Calculated properties

RPBE//rev-vdW-DF2 run on adsorbed WO2Cl2 on tetragonal WSi2(112) (Si termination, 12.1 O/nm² preadsorbed), supercell area of 1.24 nm² (remark: the same calculation in rev-vdW-DF2 missed its lab check on clean surfaces; the surface itself rearranges; the layer rearranges into a higher form than its reference, and a lower one may exist; an adsorbed state may be short-lived; it may split as it lands; may include a further rebuilding of the surface) finished: adsorbate binding energy (negative = attractive) = 0.86 eV, ΔE_ads relative to the clean surface (positive = weaker adsorption) = 2.31 eV
r²SCAN+rVV10 on r²SCAN geometries run on Rh interstitial in a-La2Si2O7, EF halfway between the valence and conduction band edges (remark: not checked against measurements; a learned potential made the glass) finished: thermodynamically stable charge state = 1 e
HSE06 ΔSCF on r²SCAN+rVV10 geometries run on pristine (-111) facet of m-HfO2, C atom (bonded to H and 2 C, and to Hf of the surface; one of 3 alike) of intact adsorbed MgCp2, 0.76 nm⁻² coverage (remark: not checked against measurements; partly dissociated, with a bond stretched by over 18%) finished: C 1s XPS chemical shift vs. C bonded to H, 2 C and Mg in gaseous Cp2Mg = -0.84 eV
DFT-r2SCAN run on monoclinic zirconium dioxide (space group P21/c, no. 14), Y-Ti pair (Y_{Zr}–Ti_{Zr}), most stable geometry for each charge state (remark: not checked against measurements) finished: relaxation volume for q = -1, EF at the VBM = 2.9 Å3, relaxation volume of the defect with charge -1, electron chemical potential at the CBM = 2.8 Å3, dE_f/dε_∥ ((001) biaxial strain, tension positive, charge state -1, EF = E_VBM) = -12 meV/%, rate of change of formation energy with axial tensile strain, stress applied along [100] only, charge -1, electron chemical potential at the valence band maximum = -46 meV/%
rev-vdW-DF2 run on SiH3CH3 adsorbed on Si-terminated tetragonal MoSi2(112) precovered with 3.6 (Cp) per nm², supercell area of 1.65 nm² (remark: the search may have missed a lower arrangement of the layer) finished: q_Bader(ads) = -0.01 e, ΔWF on adsorption = -0.03 eV, highest harmonic vibrational frequency of the adsorbate = 3026 cm^-1
DFT-PBEsol run on Si(100)-(2×1):H with one H bonded to each Si of every dimer, band of the C-H stretch of CH2 bonded to C and N (the 3rd highest in wavenumber of 4 such; one mode per cell) at the reacting site after the step Si-H* + Hf(NEt2)4 → Si-Hf(NEt2)3* + HNEt2, 1.2 nm² surface cell (remark: the product may have lower forms) finished: ω_harm = 2725 cm^-1
PBEsol ΔSCF on r²SCAN+rVV10 geometries run on fluorinated bixbyite-type In2O3(111) with 3.4 F atoms/nm² in bridge sites, C atom (in CHO2; bonded to H and 2 O) of reacted HCOOH (split into CHO2 (on In) and H (on O)), 0.56 nm⁻² coverage (remark: its lab check passed, but had no case like this; other products may be lower; less sure, as electrons probably drifted into a level that the hole pulls down) finished: EB(C 1s) (adsorbate-free surface E_vac = 0, calibrated to one experimental line) = 294.08 eV
r²SCAN+rVV10 run on cadmium-doped wurtzite ZnS (33.3% of cation sites), σ = 0, Zn32Cd16S48 SQS (one configuration), homogeneous P reversal, wurtzite → h-BN-like → inverted wurtzite finished: transition-state volume per cation = 41.86 Å3, c/a ratio at the transition state = 1.421, theoretical band gap Eg (at the transition state) = 1.9 eV
r²SCAN molecular dynamics run on aluminum oxide, Al knock-on, corundum-type, 190-atom simulation cell at 0 K, primary knock-on atom bonded to 6 O, launched ~3° off [000-1] and 61° off the vector to a bonded neighbour, aimed to miss the Al atom 3.8 Å ahead by 0.2 Å finished: peak displacement of the struck atom (35.7 eV recoil) = 2.78 angstrom, peak displacement of the struck atom (42.8 eV recoil) = 2.89 angstrom, peak displacement of the struck atom (51.4 eV recoil) = 3.01 angstrom, peak displacement of the struck atom (56.3 eV recoil) = 3.08 angstrom, peak displacement of the struck atom (61.6 eV recoil) = 3.14 angstrom
ωB97M-V/SMD//B3LYP-D4 run on the aqueous cleavage of the Si-Cl bond of Si(SiH3)3-Cl (a cluster model of silicon after a halogen's etch) by acid hydrolysis with H3O⁺, 6 further explicit waters, etchant at 1 mol/L, direct path with no adduct (remark: this method missed its lab check; the change with temperature is unreliable; probably too high, as the hydronium must stay beside the bond) finished: maximum Gibbs energy rise from the reactants or any minimum to a later transition state at 80 °C = 58.0 kJ/mol, decadic logarithm of the Eyring–Polanyi rate per bond in s⁻¹ at 80 °C with etchant at 1 mol dm⁻³ = 4.3, maximum Gibbs energy rise from the reactants or any minimum to a later transition state at 160 °C = 73.4 kJ/mol, decadic logarithm of the Eyring–Polanyi rate per bond in s⁻¹ at 160 °C with etchant at 1 mol dm⁻³ = 4.1
RPBE//rev-vdW-DF2 run on CH3NH(ads) → CH3N(ads) + H(ads) on Al-terminated D023-ZrAl3(110) (remark: not checked against measurements) finished: energy of reaction with all species adsorbed separately = 0.45 eV
DFT-r2SCAN run on Ge at the coincidence interface of Mo(110) with Si-terminated 3C-SiC(111), most stable site, one solute atom per 0.84 nm², matched at 6:5 surface cells, rotated by 19.5°, SiC strained by 2.3% and 0.2% (remark: an idealized interface, with no sites tried inside the SiC) finished: r_min(Ge–Mo) measured from the solute = 2.50 angstrom, Bader charge on the Ge solute atom = -0.65 e, on-site moment of the Ge solute by Hirshfeld population analysis = 0.00 μB, Voronoi cell volume of the Ge solute = 15.9 Å3
harmonic transition-state theory on rev-vdW-DF2 run on the reaction CH3CH2I* → CH2CH2I* + H* on Ir(111) precovered with 1.9 (MeCp) per nm², 1.61 nm² cell (remark: this method missed its lab check on clean surfaces' barriers; further bonds break past the saddle) finished: lg(k_fwd/s⁻¹) at 200 °C = 9.6, lg(k_fwd/s⁻¹) at 300 °C = 10.2, lg(k_fwd/s⁻¹) at 400 °C = 10.6, log10(k_rev/s⁻¹) at 300 °C, per site at unit coverages = 10.0
RPBE run on diffusion of the pair of substitutional Cu and a vacancy on N sites along the Σ13 (510)[001] symmetric tilt grain boundary in rock-salt TiN (remark: not checked against measurements) finished: ΔE_seg (reference: same defect in bulk TiN, negative = segregation favored) = -3.70 eV
r²SCAN+rVV10 with PBEsol's Born charges and ε∞ run on (110) SrTiO3/SrZrO3 perovskite SL, superlattice of 1 and 3 alternating cation planes, stress-free, P21, pseudocubic a ≤ b, clamped single domain at 0 K (remark: not checked against measurements; the cell is polar, so this may be a frozen ferroelectric's response; omits the quantum motion that keeps real SrTiO3 non-polar) finished: out-of-plane εr between E = ±1 MV/cm = 44.4, ΔP⊥ at an out-of-plane field of 1 MV/cm = 3.85 μC/cm2, stored energy density at an out-of-plane field of 1 MV/cm = 1.92 J/cm³
RPBE//rev-vdW-DF2 run on CHOH adsorbed on the Rh(111) surface with 1.3 preadsorbed Cp ligands per nm², supercell area of 1.57 nm² (remark: the same calculation in rev-vdW-DF2 missed its lab check on clean surfaces; the clean surface's cell may differ in width) finished: ΔE_ads relative to the clean surface (positive = weaker adsorption) = 0.02 eV